DFT results

crystal  symmetry  case  method  bulk modulus K [GPa]
Y4CuZnGa2  R-3m  -  PET-OMat-S (machine-learned potential)  64
NbSc2LiO6  R3, #146  -  MACE-MPA-0 (machine-learned potential)  92
ordered K0.5Na0.5AlGe  P4mm, #99  -  optB86b-vdW  29
NiW2  I4/mcm, #140  -  PET-OMat-S (machine-learned potential)  274
TaCaNO2  Imma, #74  -  SevenNet-0 (machine-learned potential)  175
UNi6Ge6  P6/mmm  -  SevenNet-l3i5 (machine-learned potential)  136
HgCaBaAs2  Cmc21, #36  -  PET-MAD-S 1.6 (machine-learned potential)  42
Ni5CoSi3  I-4m2, #119  on the lattice of CoPt5Si3  DFT-r2SCAN  63
TiMnIrGe  F-43m  -  DFT-PBEsol  244
Co5MoTi6  Immm, #71  -  SevenNet-0 (machine-learned potential)  176
SnNi5Mg  P4/mmm, #123  -  rVV10  125
ordered RuAs1.5P0.5  Pm, #6  -  DFT-PBEsol  178
Al2CuRhFe2Ti2  P-4m2, #115  -  PET-OMat-S (machine-learned potential)  167
GaTlZnSe2Te2  C2, #5  on the lattice of ZnInGaSe2Te2  PET-OMat-S (machine-learned potential)  29
PtCu6Rh  P-6m2, #187  -  DFT-HSE06  160
K2MgGeS4  I-42m  -  DFT-r2SCAN  29